Calculated properties

Compound; Space group; Case; Theory; Remark; Surface energy per unit area [J/m²]
(111) L12 Cu3Pd surface; -; 4.2 Å film; PBEsol; -; 1.70
L10 NiZn; P4/mmm; (110) surface, 11.5 Å film; WC; doubtful: it includes the strain energy of another functional's geometry; 1.90
(100) MnP-type chromium(III) phosphide surface; -; 5.3 Å film; PBEsol; doubtful; 2.89
rhombohedral lithium tantalum niobium oxide (Li2TaNbO6); R-3, No. 148; (11-20) face, 7.7 Å film; r²SCAN; -; 1.30
C14 SrMg2; P63/mmc; (10-10) surface, 11.1 Å film; PBEsol; -; 0.59
(001) alpha-VSr2O4 surface; -; 6.3 Å film; AM05; doubtful: it includes the strain energy of another functional's geometry; 0.68
orthorhombic cadmium mercury zinc telluride (CdHg2Zn2Te5); Imm2, No. 44; (010) face, 4.5 Å film; r²SCAN; -; 0.19
(010) orthorhombic stannous sulfide surface; Pnma, No. 62; 8.0 Å film; WC; doubtful: it includes the strain energy of another functional's geometry; 0.43